DFT results

r²SCAN predicts that the 119Sn Mössbauer parameters of triclinic Co2Sn13 (space group P-1, no. 2) has a mean IS (vs. CaSnO3 or SnO2) of 2.40 mm/s. r2SCAN+rVV10 gives orthorhombic RbYMnSe3 (space group Cmcm, no. 63) an electron effective mass of 2.80 m_e. r²SCAN predicts that tetragonal Hf4NbZn3 (space group P4/mmm, no. 123) has an average imaginary part of the interband relative permittivity (800–2500 nm) of 31. r²SCAN predicts that triclinic BaNpO4(OH)·H2O (space group P-1, no. 2) has a modulus of rigidity of 21.3 GPa, an elastic modulus of 55.8 GPa, a Poisson ratio of 0.31, a D_calc of 5.45 g cm⁻³, a modulus of hydrostatic compression of 44.9 GPa and a universal anisotropy of 1.5. r²SCAN gives tetragonal TiIrPdGa (space group I-4m2, no. 119) an absorption cross section per unit volume of a small sphere in water from 400 to 700 nm of 8.6 μm²/μm³ and an absorption cross section per unit volume of a small sphere in water from 700 to 1350 nm of 3.3 μm²/μm³. r²SCAN predicts that La2CoCu (space group P21/m) has a distance between the nearest cobalt and copper atoms of 2.66 Å and a distance between the nearest lanthanum and cobalt atoms of 2.83 Å. r2SCAN shifted to the HSE06 gap predicts that orthorhombic InCm2SbO7 (space group Imma, no. 74) has a refractive index n (λ → ∞) of 2.03, an ε∞ of 4.11, a real part of the complex refractive index at 589 nm of 2.07, an optical anisotropy Δn in the long-wavelength limit of 0.003, a birefringence at a wavelength of 589 nm of 0.003 and an Abbe number of 35. r2SCAN+rVV10 predicts that rhombohedral CsGeI3 has a Ge quadrupolar coupling constant CQ (absolute value) of 6.97 MHz, a maximum germanium nuclear quadrupole resonance (NQR) frequency of 1.16 MHz, an EFG Vzz (I) of 46.9 ×10²¹ V/m², a η of the EFG at I of 0.02, an I quadrupolar coupling constant CQ (absolute value) of 781 MHz and a maximum iodine nuclear quadrupole resonance (NQR) frequency of 234 MHz. r²SCAN predicts that orthorhombic AmP3O9 (space group C2221, no. 20) has an average Bader volume of Am of 17.4 Å³, an average Bader volume of P of 2.9 Å³ and an average Bader volume of O of 16.2 Å³. r²SCAN predicts that rhombohedral ScMg2Zn9 (space group R-3m, no. 166) has a volume per atom of 15.8 Å^3/atom. r²SCAN predicts that monoclinic U3Hf2ZrN6 (space group C2/m, no. 12) has a N(EF) with SOC of 0.40 per eV per atom. r²SCAN predicts that orthorhombic Sc3Co2Si3 (space group Cmcm, no. 63) has a ΔHf of -0.80 eV per atom.